First-principles data

With HSE06, we obtain for polar orthorhombic (Pca21) ZrO2 with La on 6.25% of the cation sites, Ga on 6.25% of the cation sites and compensating vacancies on 3.12% of the O sites (stress-free, one quasi-random Zr28La2Ga2O62 cell, single domain, axis 1 the long one and 3 along the polarization as counted from fluorite) (remark: not checked against measurements; the polar phase is strongly distorted) a C44 of 55 GPa, a C55 of 35 GPa and a C66 of 64 GPa. With HSE06, we obtain for the noncentrosymmetric orthorhombic Pca2₁ polymorph of Hf₀.₂₅Zr₀.₇₅O₂ (0 GPa, Zr₂₄Hf₈O₆₄ quasirandom supercell, single configuration, single domain, 1-axis on the long axis, 3-axis on the polarization vector as defined from cubic fluorite) (remark: not checked against measurements) a C44 of 92 GPa, a C55 of 86 GPa and a C66 of 126 GPa. With LDA, we obtain for polar orthorhombic (Pca21) Hf0.5Zr0.5O2 with Y on 6.25% of the cation sites, Ti on 3.12% of the cation sites and compensating vacancies on 1.56% of the O sites (stress-free, one quasi-random Zr15Hf14Y2TiO63 cell, single domain, axis 1 the long one and 3 along the polarization as counted from fluorite) (remark: not checked against measurements) a C44 of 81 GPa, a C55 of 83 GPa and a C66 of 120 GPa. With LDA, we obtain for Y,Nb-codoped polar orthorhombic HfO₂ (Pca2₁) with 6.25% Y and 6.25% Nb on the cation sites (single-domain (001) epitaxial film at 0% in-plane biaxial strain, single Hf₂₈Y₂Nb₂O₆₄ SQS, 1 ∥ long axis, 3 ∥ polarization defined relative to the fluorite phase) (remark: not checked against measurements) a C44 of 93 GPa, a C55 of 97 GPa and a C66 of 138 GPa.